Simulation summary

r²SCAN predicts that an In atom (bonded to 6 O; 2.56 Å from the defect) at interstitial H (charge +1; as a hydroxyl; nearest metals Zn at 2.5 Å, In at 2.6 Å, Ga at 3.0 Å, In at 3.0 Å and In at 3.2 Å) in am-InGaZnO₄ (remark: not checked against measurements; a learned potential made the glass; includes a lasting rearrangement of the glass; without the cell's charged background, about 0.2 eV higher per unit of positive charge; with the core hole its sign may differ) has a ΔE_B(In 1s, initial state) with respect to the pristine-film In average of 0.02 eV and an initial-state indium 1s core-electron binding energy minus that of the same atom without the defect of 0.28 eV.